At the r²SCAN level, Ca2Pd3AgAl4 in #115 shows an atomic volume of 19.3 Å³ per atom.
According to r²SCAN, MgMnPt4Al2 in R-3m has a magnetic moment per atom of 0.56 μB/atom.
At the r²SCAN level, ZnScInO4 in #74 shows a zz component of the Zn electric-field-gradient tensor in its principal axis system of 0.199 ×10²¹ V/m², a ηQ(Zn) of 0.38, a magnitude of e²qQ/h at the Zn site of 0.587 MHz, a highest ν_NQR(Zn) of 0.171 MHz, a zz component of the Sc electric-field-gradient tensor in its principal axis system of -0.72 ×10²¹ V/m² and a ηQ(Sc) of 0.29.
At the r²SCAN level, Y4Fe4Ga in #12 shows a zz component of the Ga electric-field-gradient tensor in its principal axis system of 7.92 ×10²¹ V/m², a ηQ(Ga) of 0.16, a magnitude of e²qQ/h at the Ga site of 32.8 MHz and a highest ν_NQR(Ga) of 16.5 MHz.
At the r2SCAN+U level, CsCdNpI6 in #5 shows a zz component of the Cs electric-field-gradient tensor in its principal axis system of -3.29 ×10²¹ V/m², a ηQ(Cs) of 0.10, a magnitude of e²qQ/h at the Cs site of 0.273 MHz, a highest ν_NQR(Cs) of 0.058 MHz, a zz component of the Cd electric-field-gradient tensor in its principal axis system of -0.70 ×10²¹ V/m² and a ηQ(Cd) of 0.17.
At the r²SCAN level, ordered Ba0.25Ca0.75Al2 in #156 shows an atomic volume of 22.5 Å³ per atom.
According to r²SCAN, LiSr3BiO6 in #15 has a minimum bismuth–oxygen bond distance d_min of 2.10 angstrom, a minimum lithium–oxygen bond distance d_min of 2.23 angstrom and a minimum strontium–oxygen bond distance d_min of 2.45 angstrom.
According to HSE, Mg2HfSnN4 in #10 has a calculated minimum direct energy gap of 2.88 eV, a calculated energy gap including spin-orbit interaction of 2.81 eV and a calculated Eg^dir (with SOC) of 2.84 eV.
At the r²SCAN level, BaGa2B2O7 in #63 shows a minimum boron–oxygen bond distance d_min of 1.35 angstrom, a minimum gallium–oxygen bond distance d_min of 1.84 angstrom and a minimum barium–oxygen bond distance d_min of 2.73 angstrom.
According to r²SCAN, Ti3Se3S in #176 has an avg. Im ε_inter for λ from 800 to 2500 nm of 24.
According to r²SCAN, CeIrAl4Si2 in #123 has a g(EF) of 0.31 per eV per atom.
At the r²SCAN level, Co4Ga in P-1 shows an avg. Bader charge (Co) of -0.05 e and an avg. Bader charge (Ga) of 0.19 e.